Calculated properties

[MACE-MPA-0 (machine-learned potential)] Ga4Al2As5Sb (space group P1), neutral As vacancy (site 1 of 5), 24-atom cell, from the pure elements: E_f = 2.60 eV
[HSE06] NbPd6Zn (space group P4/mmm, tetragonal), neutral Pd monovacancy (VPd) (next to 2 Nb, 8 Pd and 2 Zn), relative to the pure elements, supercell of 32 atoms (remark: doubtful: it includes the strain energy of another functional's geometry): E_f = 2.07 eV
[MACE-MPA-0 (machine-learned potential)] Mo3VTe8 (space group P-6m2, hexagonal), neutral vanadium-on-Te antisite defect (site 1 of 4), relative to the pure elements, supercell of 36 atoms (remark: doubtful: it includes the strain energy of another functional's geometry): E_f = 2.44 eV
[r2SCAN] Mo6CoPt (space group P4/mmm, tetragonal), neutral Mo monovacancy (VMo) (next to 8 Mo and 4 Pt), relative to the pure elements, supercell of 32 atoms: E_f = 1.97 eV